O interstitial near the amorphous HfO2/amorphous InGaZnO4 interface, 0.5 Å into the amorphous HfO2 from interface 1, bonded to 1 O + 1 Zn at charge +2, bonded to 1 Hf + 1 In + 1 Zn at charge -2 by HSE06 hybrid DFT (remark: one site in one model; shallow levels aren't counted; includes a wider rearrangement of the stack; the defect moves or rebonds away from this site; a broken-symmetry spin state; its depth differs with its charge) → stable charge state at the a-InGaZnO4 VBM 2 e, equilibrium defect charge in the n-type limit, EF = EC of amorphous InGaZnO4 -2 e